Computed values

According to r²SCAN, Ca dissolved in aluminium in Fm-3m, cubic (remark: this method missed its lab check on differences between solutes) has an activation energy for vacancy-mediated diffusion at equilibrium, referenced to the most stable site of 1.16 eV.
At the r²SCAN level, dissolved V in Zr in P63/mmc (remark: this method missed its lab check on differences between solutes) shows an activation energy for vacancy-mediated diffusion at equilibrium, referenced to the most stable site of 2.88 eV.
At the r²SCAN level, Cd dissolved in rhenium in P6_3/mmc, hexagonal (remark: this method missed its lab check on differences between solutes) shows an activation energy for vacancy-mediated diffusion at equilibrium, referenced to the most stable site of 4.74 eV.
According to optB86b-vdW on r²SCAN geometries, dissolved Na in Hf in P63/mmc (remark: the same calculation in r2SCAN missed its lab check on differences between solutes) has an activation energy for vacancy-mediated diffusion at equilibrium, referenced to the most stable site of 3.18 eV.